Calculated properties

crystal & symmetry & theory & result \\
\hline
Ru$_{2}$CoZr$_{3}$ & P4/mmm & r2SCAN meta-GGA & Zr–Co nearest-neighbor distance 2.79 Å; Zr–Ru nearest-neighbor distance 2.81 Å \\
K2MnPO3F4 & P21/c & r2SCAN+U & P–O nearest-neighbor distance 1.48 Å; P–F nearest-neighbor distance 1.59 Å; Mn–F nearest-neighbor distance 1.84 Å; K–F nearest-neighbor distance 2.63 Å \\
AuYSrTe$_{3}$ & Pnma & r2SCAN+rVV10 & Au–Te nearest-neighbor distance 2.80 Å; Y–Te nearest-neighbor distance 3.02 Å; Sr–Te nearest-neighbor distance 3.32 Å \\
AuCu$_{15}$Rh$_{4}$ & P4/mmm & r2SCAN meta-GGA & closest Cu–Cu contact distance 2.57 Å; Rh–Cu nearest-neighbor distance 2.57 Å; Cu–Au nearest-neighbor distance 2.59 Å \\
Cu$_{6}$HfSi$_{2}$ & P4/mmm & r2SCAN meta-GGA & closest Si–Si contact distance 2.29 Å; Cu–Si nearest-neighbor distance 2.31 Å; closest Cu–Cu contact distance 2.54 Å; Hf–Si nearest-neighbor distance 2.85 Å \\
Au$_{2}$AgSc$_{3}$ & P$\bar{3}$m1 & r2SCAN meta-GGA & Sc–Au nearest-neighbor distance 2.84 Å; Sc–Ag nearest-neighbor distance 2.93 Å \\
GaTl$_{5}$S$_{4}$ & Pmmn & r2SCAN+rVV10 & Ga–S nearest-neighbor distance 2.27 Å; Tl–S nearest-neighbor distance 2.83 Å \\
Sc$_{11}$Sb$_{3}$O$_{24}$ & P1 & r2SCAN meta-GGA & Sb–O nearest-neighbor distance 1.94 Å; Sc–O nearest-neighbor distance 2.00 Å \\
Bi2FeCrO6 & R3 & r2SCAN+U & Cr–O nearest-neighbor distance 1.97 Å; Fe–O nearest-neighbor distance 1.97 Å; Bi–O nearest-neighbor distance 2.29 Å \\
MnAcTl$_{2}$O$_{6}$ & P1 & r2SCAN meta-GGA & Mn–O nearest-neighbor distance 1.90 Å; Tl–O nearest-neighbor distance 2.17 Å; Ac–O nearest-neighbor distance 2.42 Å \\
AgNa$_{2}$Br$_{3}$ & Immm & r2SCAN+rVV10 & Ag–Br nearest-neighbor distance 2.89 Å; Na–Br nearest-neighbor distance 2.91 Å \\
AlSbSeCl$_{4}$ & I$\bar{4}$ & r2SCAN+rVV10 & Al–Cl nearest-neighbor distance 2.12 Å; Sb–Se nearest-neighbor distance 2.68 Å \\